Simulation summary

| compound | symmetry | method | efficiency of a flat lens's zone at 633 nm [%] |
|---|---|---|---|
| Ag2CdGeTe2Se2 | C2, #5 | Meep, on r²SCAN+rVV10 with the gap of HSE06 | 11.6 |
| BiAlTeO6 | P-31c, #163 | Meep, on r²SCAN+rVV10 with the gap of HSE06 | 31.3 |
| ordered Mg0.2Zn0.8O | P3m1, #156 | Meep, on r²SCAN with the gap of HSE06 | 21.7 |
| LiInSiO4 | Pnma | Meep, on r²SCAN with the gap of HSE06 | 14 |
| Al2GeSe | I-42d | Meep, on r²SCAN+rVV10 with the gap of HSE06 | 83.7 |
| MgZn3S4 | P-43m | Meep, on r²SCAN with the gap of HSE06 | 42.5 |